DFT results

- lone cesium atom on a free-standing one-layer 1H-MoTe₂ membrane with one vacant Te column (two Te atoms missing): r2SCAN+rVV10 (remark: not checked against measurements) barrier to cross the sheet from its landing position 2.12 eV
- amorphous phase of Ta₇₂Si₁₈N₁₀, rapidly cooled from the liquid state: PBEsol (remark: a learned potential made the glass) ρ 14.3 g/cm^3
- amorphous Ga-Zn oxide (Ga:Zn = 5:1), Ga atom (neighbours O at 1.81, 1.82 and 1.84 Å; H at 1.59 Å; nearest metal Ga at 3.04 Å; 1.59 Å from the defect) at an O vacancy holding two H (charge 0; as two H on metals; the missing O was bonded to 3 Ga; nearest metals Ga at 1.7 Å, Ga at 1.9 Å, Ga at 2.0 Å, Ga at 3.2 Å and Zn at 3.2 Å): r2SCAN (remark: not checked against measurements; a learned potential made the glass; includes a lasting rearrangement of the glass; with the core hole its sign may differ) Ga 1s BE shift (initial state only) vs. mean Ga BE of the defect-free film 0.33 eV, ΔEB(Ga 1s, initial state) with respect to the same site in the defect-free cell 0.23 eV
- Si₂H₆(ads) → SiH₃SiH₂(ads) + H(ads) on Si-terminated tetragonal MoSi₂(112), C₆H₆-precovered at 1.8 nm⁻², cell cross-section 1.65 nm^2: harmonic transition-state theory on rev-vdW-DF2 (remark: this method missed its lab check on clean surfaces' barriers; an adsorbed state may be short-lived; DFT didn't follow the whole path) lg(k_rev/s⁻¹) at 300 °C, site-normalised, unit coverages 3.4
- elemental rhodium in Fm3̄m, No. 225, [211] tensile deformation with full transverse and shear relaxation: r2SCAN (remark: run without spin, though a magnetic state lies lower at the highest stress; past the first instability in r2SCAN) tensile Cauchy stress σ at a strain of 10% 27.3 GPa, tensile Cauchy stress σ at a strain of 12.5% 29.3 GPa, tensile Cauchy stress σ at a strain of 15% 29.6 GPa, tensile Cauchy stress σ at a strain of 17.5% 28.7 GPa
- α-AlF3 in R-3c, vanadium (V, which isn't a vacancy) on Al's site: HSE06 closest vanadium–fluorine distance, charge state -1 2.00 Å, distance of the V atom from the lattice site, charge -1 0.00 Å
- Ni₂Al₃ in P3̄m1, No. 164, Re diffusion by exchange with a vacancy, Ni-site substitutional–vacancy pair, vacancy also on the Ni site: RPBE on r2SCAN geometries (remark: not checked against measurements) Eb(solute–vacancy), with Eb > 0 for attraction 0.26 eV
- amorphous multicomponent oxide with In, Ga and Zn cations in a mole ratio of 2:1:3, In atom (bonded to 6 O at 2.08 to 2.41 Å), pristine, quenched model 5: HSE06 on r2SCAN geometries (remark: such values missed their lab check, which had only other elements; a learned potential made the glass) ¹¹⁵In quadrupolar coupling constant C_Q 189 MHz
- GaF3(01-12) at its fivefold site, reaction Ga(NMe3)* + NMe3(g) → Ga(NMe3)2* at a top Ga atom (originally bonded to 5 F), 2.01 nm² cell: RPBE//r2SCAN+rVV10 (remark: not checked against measurements; a state may be metastable) ΔE_rxn for the ligand-uptake step 0.74 eV
- the gas-phase oxidative addition IrH(CO)3 + CH3CH2I → IrH(C2H5)I(CO)3: transition-state theory with Eckart tunneling on r2SCAN-D4//ωB97X-D3(BJ) (remark: the same calculation in ωB97M-V missed its lab check on rates; may be far slower at low pressure; backside and radical paths weren't searched) base-10 logarithm of the limiting high-pressure rate constant k∞ in cm³ molecule⁻¹ s⁻¹ at 100 °C -27.7, base-10 logarithm of the limiting high-pressure rate constant k∞ in cm³ molecule⁻¹ s⁻¹ at 200 °C -25.1, base-10 logarithm of the limiting high-pressure rate constant k∞ in cm³ molecule⁻¹ s⁻¹ at 300 °C -23.4, base-10 logarithm of the limiting high-pressure rate constant k∞ in cm³ molecule⁻¹ s⁻¹ at 400 °C -22.2
- 2H-MoSe₂ (P63/mmc) with 6.25% of the Se atoms replaced by I (2.0×10²¹ cm⁻³), bulk layered material, ordered neutral dopants, lattice constants fixed at pristine r2SCAN+rVV10 values, SOC neglected: HSE06 on r2SCAN+rVV10 geometries (remark: not checked against measurements; unreliable, as the coarse k-mesh may polarize the carriers falsely; its carriers are neither clearly free nor bound) magnetic moment per impurity atom 0.89 μB, I magnetic moment 0.04 μB, magnetic moment μNN on the neighbors of I 1.04 μB
- polar orthorhombic Hf₀.₅Zr₀.₅O₂ (space group 29) with cation-site Sr at 3.12% and compensating O vacancies on 1.56% of the O sublattice, (111)-oriented film at 0% epitaxial strain, biaxial, one Zr₁₆Hf₁₅SrO₆₃ special quasirandom structure, uniform switching through the Pbcm phase, oxygen ions passing through the cation planes: HSE06 on r2SCAN+rVV10 geometries theoretical energy gap (at the transition state) 5.0 eV